Calculated properties

NH2/Si(100)-(2×1)-H (one H bonded to each dimer atom) (coverage 0.85 per nm², reacted: its N on 2 Si, inserted into a surface bond, and in the surface 1 Si-Si bond opened) was studied in RPBE-D3//r2SCAN+rVV10 (remark: not checked against measurements; electrons probably enter the slab's conduction band, so it's sensitive to the cell and method; other products may be lower), where its adsorption energy of the reacted state relative to the gas-phase molecule (negative if exothermic) equals -1.93 eV.
Within scalar-relativistic PBE0, an isolated neutral Ti–In atom pair (lowest-energy electronic solution found, vs. two non-interacting atoms) (remark: not checked against measurements) is found to have an interatomic potential energy U(r) at r = 1.2 Å of 67.47 eV, an interatomic potential energy U(r) at r = 1.3 Å of 45.55 eV, an interatomic potential energy U(r) at r = 1.4 Å of 30.87 eV, an interatomic potential energy U(r) at r = 1.5 Å of 21.03 eV, an interatomic potential energy U(r) at r = 1.6 Å of 14.27 eV and an interatomic potential energy U(r) at r = 1.8 Å of 6.283 eV.
polar orthorhombic (Pca21) Hf0.5Zr0.5O2 with Sc on 6.25% of the cation sites and compensating vacancies on 1.56% of the O sites (ε_biax = +2%, (001) film, one Hf15Zr15Sc2O63 SQS, monodomain, axes: 1 long, 3 along P (P = 0 in fluorite)) was studied in PBEsol (remark: not checked against measurements), where its stiffness matrix element C44 equals 76 GPa, its stiffness matrix element C55 equals 65 GPa and its stiffness matrix element C66 equals 95 GPa.
Within scalar-relativistic LDA, an isolated neutral Li–Be atom pair (lowest-energy electronic solution found, vs. two non-interacting atoms) (remark: not checked against measurements) is found to have an interatomic potential energy U(r) at r = 0.05 Å of 2668.9 eV, an interatomic potential energy U(r) at r = 0.07 Å of 1734.7 eV, an interatomic potential energy U(r) at r = 0.1 Å of 1069.6 eV, an interatomic potential energy U(r) at r = 0.125 Å of 777.9 eV, an interatomic potential energy U(r) at r = 0.15 Å of 594.2 eV and an interatomic potential energy U(r) at r = 0.2 Å of 379.6 eV.
An N atom (in C6H16MoN3; bonded to C and Mo) of the adsorbed product of the step O-Mo(NtBu)2(NMe2)* → O-Mo(NtBu)(NMe2)(NH)* + Me2C=CH2 (earlier: Mo(NtBu)2(NMe2)2 binds at O-H and loses NMe2 as HNMe2) on α-cristobalite SiO2(101) with 4.9 single silanols per nm² (coverage 0.61 per nm²) was studied in r2SCAN ΔSCF on r2SCAN+rVV10 geometries (remark: not checked against measurements; the product may have lower forms), where its core-level N 1s binding-energy shift (relative to N bonded to C and Mo in gaseous Mo(NtBu)2(NMe2)2) equals 1.13 eV, its initial-state part of the N 1s shift (relative to N bonded to C and Mo in gaseous Mo(NtBu)2(NMe2)2) equals 1.42 eV and its final-state (screening) part of the N 1s shift (relative to N bonded to C and Mo in gaseous Mo(NtBu)2(NMe2)2) equals -0.29 eV.
A Cl atom (bonded to 3 Ru of the surface; one of 2 alike) of the adsorbed product of the step MoCl4* → MoCl3* + Cl* (earlier: MoCl5 dissociates at its bond to Cl) on bare (0001)-oriented ruthenium surface (adsorbate coverage of 0.99 per nm²) was studied in r2SCAN+rVV10 (remark: the product may have lower forms), where its shortest Cl–Ru bond length to the surface equals 2.45 angstrom, its length of the longest bond from chlorine to surface ruthenium equals 2.53 angstrom and its z coordinate relative to the highest non-hydrogen atom of the slab without adsorbate equals 1.9 angstrom.
Bis(cyclopentadienyl)cobalt adsorbed on a full inhibitor layer of (dimethylamino)trimethylsilane (bound by SiMe3(NMe2) → SiC5H14N* + ½ H2; 2.0 per nm²), less one molecule per cell, on Co (0001), bare (surface cell area 1.47 nm²) was studied in r2SCAN+rVV10, where its closest approach of the molecule's H to any surface Co atom equals 2.81 angstrom, its height of the precursor Co atom above the topmost heavy atom of the undisturbed layer equals -0.5 angstrom and its net Bader charge on the adsorbed molecule equals 0.21 e.
A Ga atom (bonded to 4 O at 1.82 to 1.87 Å) in low-density a-InGaZnO4 (ρ = 4.75 g/cm³) (non-defective cell, melt-quench realization 2) was studied in r2SCAN (remark: such values missed their lab check; a learned potential made the glass), where its nuclear quadrupole coupling constant C_Q of ⁷¹Ga equals 23.6 MHz and its electric-field-gradient (EFG) asymmetry η equals 0.43.
the Sigma 17 (410)[001] symmetric tilt CSL boundary in molybdenum (BCC) was studied in RPBE (remark: the same calculation in r2SCAN missed its lab check), where its GB energy equals 1.904 J/m².
gaseous RhFCl2 (name: dichlorofluororhodium) was studied in r2SCAN-D4//ωB97X-D3(BJ) (remark: not checked against measurements), where its vertical IP equals 10.07 eV and its VEA equals 3.14 eV.
The point defect Na_Hf in monoclinic HfO2 (space group P21/c) (spin magnetic moments of 0 and 1 μB in charge states -1 and -2, respectively) was studied in HISS (remark: one charge is never the lowest (negative U); the carrier changes its orbital on the way; one vibration describes it poorly; from an extrapolated curve; such barriers missed their lab check, and real ones can be far lower), where its classical activation energy for electron capture at charge -1, from the CC diagram equals 0.09 eV and its Marcus barrier for electron capture in charge state -1 equals 0.00 eV.
Within r2SCAN+rVV10, wurtzite-structure GaN with 16.7% of its cation sites occupied by Nd (fully relaxed, single Ga40Nd8N48 SQS, single domain) (remark: not checked against measurements) is found to have a piezoelectric stress coefficient e33 of 1.02 C/m2, a piezoelectric stress coefficient e31 of -0.54 C/m2, a piezoelectric stress coefficient e15 of -0.40 C/m2 and an e31,f of -0.91 C/m2.